{"compound": "Sn3Te3Se", "space_group": "P2_1/m", "method": "HSE", "calculated band gap [eV]": 0.0}
{"compound": "Cr3GeN", "space_group": "Cmcm", "method": "r²SCAN", "resistivity times mean free path along worst axis [×10⁻¹⁶ Ω m²]": 76.0}
{"compound": "Zr2V2GeSi", "space_group": "P4mm", "method": "r²SCAN", "bulk modulus [GPa]": 144}
{"compound": "SrPtRuO6", "space_group": "P312", "method": "r²SCAN", "width of hyperbolic range [eV]": 0.04, "mean interband ε2 from 800 to 2500 nm": 3.1}
{"compound": "Ce3NdPm2N6", "space_group": "C2/m", "method": "r²SCAN", "states at the Fermi level per eV per atom of its element (Ce 5d)": 0.17, "states at the Fermi level per eV per atom of its element (Ce 4f)": 1.52, "states at the Fermi level per eV per atom of its element (Nd 5d)": 0.33, "states at the Fermi level per eV per atom of its element (Pm 5d)": 0.31, "states at the Fermi level per eV per atom of its element (N 2p)": 0.034}
{"compound": "LiMgPO4", "space_group": "Pnma", "method": "r²SCAN", "electron mass (along b) [m_e]": 0.51, "electron mass (along a) [m_e]": 0.51, "electron mass (along c) [m_e]": 0.55}
{"compound": "Ba3Ta2MoO9", "space_group": "P-3m1", "method": "r2SCAN+U", "formation energy [eV/atom]": -3.1}
{"compound": "C4H8CdO6", "space_group": "P2_1/c", "method": "r2SCAN+rVV10", "mean Bader basin volume (Cd) [Å³]": 14.8, "mean Bader basin volume (H) [Å³]": 3.6, "mean Bader basin volume (C) [Å³]": 6.4, "mean Bader basin volume (O) [Å³]": 16.2}
{"compound": "RhInSb", "space_group": "F-43m", "method": "r²SCAN", "mean Bader charge (Rh) [e]": -0.82, "mean Bader charge (In) [e]": 0.68, "mean Bader charge (Sb) [e]": 0.15}
{"compound": "SrAgAs", "space_group": "P6_3/mmc", "method": "r²SCAN", "shear modulus [GPa]": 35.0, "Young's modulus [GPa]": 86.8, "Poisson ratio": 0.24, "density [g/cm³]": 6.01, "hydrostatic bulk modulus [GPa]": 52.0, "universal anisotropy index": 0.38}
{"compound": "AuGe", "space_group": "Fddd", "method": "r²SCAN", "interband ε2 (0.5 eV)": 124, "interband ε2 (0.75 eV)": 67, "interband ε2 (1 eV)": 45, "interband ε2 (1.25 eV)": 34, "interband ε2 (1.5 eV)": 28, "interband ε2 (2 eV)": 21}
{"compound": "CsYMgI6", "space_group": "P312", "method": "r2SCAN+rVV10", "mean Bader charge (Cs) [e]": 0.85, "mean Bader charge (Y) [e]": 1.99, "mean Bader charge (Mg) [e]": 1.68, "mean Bader charge (I) [e]": -0.75}